Calculated properties

We ran r2SCAN+rVV10 on the etch step (*O)3Si(OH) + HCl(g) → (*O)2SiCl(OH) + *OH (HCl breaking the Si-O back bond) on amorphous SiO2 with 1.4 free OH per nm² (at the Si that starts bonded to O at 1.62, O at 1.63, O at 1.65 and O at 1.66 Å, whose 1.66 Å bond breaks, 1.45 nm² cell) (remark: one patch of a glass that a learned potential made; one site of one small amorphous model; the surface is metastable, as it has a lower form) and found that its interatomic distance between the newly bonded Si and Cl atoms in the product is 2.08 Å and its interatomic distance between the newly bonded O and H atoms in the product is 0.96 Å.